Calculated properties

formula; symmetry; case; method; remark; result
cubic boron arsenide; F-43m; hydrogen substituting for arsenic (H_As), charge-neutral defect, H displaced from the lattice site after relaxation; HSE06 (partly with r2SCAN force constants) + T-matrix and Boltzmann transport; "the same calculation in r2SCAN missed its lab check; from a small supercell, whose images affect the defect strongly"; "threshold defect concentration (10% decrease in lattice thermal conductivity κ_lat, 300 K) 2.7e+17 cm⁻³; threshold defect concentration (50% decrease in lattice thermal conductivity κ_lat, 300 K) 2.7e+18 cm⁻³"
N2O adsorbed on freestanding monolayer h-BN; -; intact molecule, surface coverage 0.74 nm^-2; RPBE-D3//r2SCAN+rVV10; not checked against measurements; adsorption energy, negative when adsorption is favourable -0.15 eV
SiHCl3(a) → SiHCl2(a) + Cl(a) on the Co(0001) facet; -; -; harmonic transition-state theory on r2SCAN+rVV10//rev-vdW-DF2; "the same calculation in rev-vdW-DF2 missed its lab check on barriers; it probably has a faster way to split; the saddle is mainly another motion than the bond's breaking; a reactant or product has no intact minimum; further bonds break past the saddle"; "log10 of the rate constant of the forward reaction in s⁻¹ at 200 °C 9.0; log10 of the rate constant of the forward reaction in s⁻¹ at 300 °C 9.6; log10 of the rate constant of the forward reaction in s⁻¹ at 400 °C 10.0; base-10 logarithm of the reactive sticking coefficient at 300 °C -2.1"
gaseous NbCl4(SMe); -; name: tetrachloro(methanethiolato)niobium; B2GP-PLYP-D3(BJ)//ωB97X-D3(BJ); not checked against measurements; "ionization energy without geometry relaxation 9.68 eV; adiabatic ionization potential 8.79 eV; EA_vert 2.50 eV; EA (adiabatic) 2.90 eV; VDE of the anion 3.06 eV"